Computed values

When Co(CO)3(NO) adsorbed on a full inhibitor layer of (dimethylamino)trimethylsilane (bound by SiMe3(NMe2) → SiC5H14N* + ½ H2; 1.9 per nm²), less one molecule per cell, on bare Ru(0001) slab (1.57 nm² periodic slab, gas held at 10 Pa) is calculated with transition-state theory on r²SCAN+rVV10 (remark: not checked against measurements; with estimated vibrations), the base-10 logarithm of the equilibrium fractional coverage of the intact adsorbate at 250 °C, without reactions is 0.0.